the reaction Al(CH3)2Cl* → Al(CH3)2* + Cl* on Al-terminated Al3Ti(110) precovered with 3.6 CH3CH(CH3)O per nm² (1.4 nm² cell) was studied in RPBE//rev-vdW-DF2 (remark: the saddle has no imaginary mode on a rigid slab; the layer rearranges into a higher form than its reference, and a lower one may exist; any barrier to entering the layer is left out), where its apparent activation energy relative to the gas-phase reactant equals 1.37 eV.
Within RPBE//rev-vdW-DF2, the reaction Mo(CH2CHCH2)Cp(CO)2* → Mo(CH2CHCH2)Cp(CO)* + CO* on Mo(110) precovered with 9.1 NH per nm² (supercell area of 1.75 nm²) (remark: the layer has a lower arrangement that the search missed) is found to have an apparent activation energy relative to the gas-phase reactant of 1.52 eV and a ΔE_a,app (covered − clean), with gas-phase reference states of 3.44 eV.